* tetragonal Li5 O1 P1 (space group #123): HSE06 (remark: doubtful: it includes the strain energy of another functional's geometry) E_f -1.08 eV/atom
* tetragonal As1 P1 Rh2 Ti2 (space group #115): PET-OMAD-S (machine-learned potential) E_f -0.95 eV/atom
* CaCO3 (space group C2/m): PBEsol E_f -2.30 eV/atom [measured: CaCO3 (phase not stated): formation enthalpy = -1207.1 kJ/mol, or -2.5022 eV/atom (298 K, polymorph not named, listed separately from calcite)]
* HfTi2Ru (space group P4/mmm): WC (remark: doubtful: it includes the strain energy of another functional's geometry) E_f -0.34 eV/atom
* rhombohedral Mg2Cd5S7 (magnesium cadmium sulfide) (space group #160): PBEsol E_f -0.86 eV/atom
* orthorhombic Ge1 Ir1 Si1 Ti1 (space group #65): SevenNet-l3i5 (machine-learned potential) E_f -0.50 eV/atom
* trigonal As2 Ga2 In1 Sb1 (space group #156): WC E_f -0.14 eV/atom
* L10 PtPd (space group #123): HSE06 E_f 0.01 eV/atom
* orthorhombic TaVC2 (tantalum vanadium carbide) (space group #59): LDA E_f -0.57 eV/atom
* monoclinic C2 O2 Rb1 (space group #12): AM05 (remark: doubtful: it includes the strain energy of another functional's geometry) E_f -1.05 eV/atom
* BaTl2S4 (space group Cccm): r²SCAN+D3(BJ) (remark: doubtful: it includes the strain energy of another functional's geometry) E_f -0.96 eV/atom
* Pb3Sn3S2Se4 (space group P-3m1): PBEsol E_f -0.50 eV/atom
* hexagonal Cd2ZnS3 (cadmium zinc sulfide) (space group #186): r2SCAN E_f -0.85 eV/atom
* rhombohedral NaLaHf2O6 (sodium lanthanum hafnium oxide) (space group #146): PBEsol (remark: doubtful) E_f -3.28 eV/atom
* NiGe2 (space group Pnnm): r²SCAN+rVV10 E_f -0.09 eV/atom
* monoclinic As3 Cd4 P5 (space group #3): AM05 E_f -0.07 eV/atom